Calculated properties

r2SCAN gives RhSc2Y2 in C2/c, no. 15 a saturation magnetisation μ_0M_s of 0.088 T and a spin polarization at the Fermi level of 0.0 %. r2SCAN+rVV10 predicts that C6H17Cl2N3O5Pt in P-1, no. 2 has a m_e* (DOS) of 15 m_0, a conduction band effective density of states N_c at room temperature of 1.4e+21 cm^-3, an energy offset of the second conduction band from the first of 0.00 eV, an effective mass (holes) of 16 m_0, a hole DOS effective mass of 9.1 m_0 and a valence band effective density of states N_v at room temperature of 6.9e+20 cm^-3. r2SCAN predicts that NiPt2 in I4/mmm has an ε_2^inter(0.5 eV) of 85, an ε_2^inter(0.75 eV) of 56, an ε_2^inter(1 eV) of 46, an ε_2^inter(1.25 eV) of 32, an ε_2^inter(1.5 eV) of 29 and an ε_2^inter(2 eV) of 23. r2SCAN gives Y3Mg8 in R-3m a V/N of 24.9 Å³/atom. r2SCAN predicts that In4PtPd3Sr2 in P-4m2, no. 115 has an occupation n_5p per In atom of 2.2 and an occupied In 5p band center relative to the Fermi level of -2.58 eV. r2SCAN gives AlCr3Ta2 in R-3m, no. 166 an unscreened Drude plasma energy of 4.24 eV, a lowest unscreened intraband plasma energy over electric-field directions of 3.88 eV, an energy of the lowest-lying plasmon of 21.59 eV, an α_s (opaque sample) of 38 %, a T_vis of a 10 nm film of 14 % and a spectral width of the indefinite-permittivity range of 0.00 eV. r2SCAN predicts that Sc6Ge2BiTe3 in C2/m, no. 12 has a mean Sc Bader volume of 12.2 Å^3, a mean Ge Bader volume of 33.2 Å^3, a mean Bi Bader volume of 38.3 Å^3 and a mean Te Bader volume of 38.4 Å^3. r2SCAN gives Pd2NbMg in P4/mmm, no. 123 a bulk modulus B of 144 GPa.